Calculations on the reaction O-H* + O-Ti(C5Me5)(OMe)2* → (O)2Ti(C5Me5)(OMe)* + MeOH (later ligand exchange; following O-H* + Ti(C5Me5)(OMe)3 → O-Ti(C5Me5)(OMe)2* + MeOH; the grafted Ti is bonded to one O of the surface) on hydroxylated anatase TiO₂(001) with 4.7 terminal OH/nm² (cell cross-section 1.28 nm² parallel to the surface) with r²SCAN+rVV10 yield a net Bader charge of the reacting H atom at the saddle point of 0.65 e and a net Bader charge of the reacting Ti atom at the saddle point of 2.12 e.